formula  space group  theory  refractive index  birefringence
Mg2TiSiO6  R3  r2SCAN, of the electrons alone, at long wavelengths  1.947  0.170